{"compound": "(112̄0)-oriented Mn₄GaC₂As surface", "space_group": "P6̄m2", "system": "4.4 Å thick film", "method": "GGA-PBEsol", "surface energy [J m⁻²]": 2.09}